Simulation summary

At the HSE06 level, tetragonal MoPtNi2 (space group I-4m2) shows a density of states within about 0.2 eV of the Fermi energy of 0.552 states/eV per atom, an average band velocity magnitude at E_F of 4.117 10⁵ m/s, a G_Hill of 104.5 GPa, a modulus of elasticity (Hill average) of 278.2 GPa, an elastic constant C11 of 349.0 GPa and an elastic constant C12 of 246.2 GPa.

At the revTPSS level, tetragonal Lu2ZrIn (space group P4/mmm) (on the lattice of Sc2ZrIn) (remark: doubtful) shows an average band velocity magnitude at E_F of 3.323 10⁵ m/s.